Simulation summary

Q: What does r²SCAN and r²SCAN+rVV10 give for Bi3InSe6 (Cmc21, orthorhombic)?
A: The static dielectric constant is 131.0.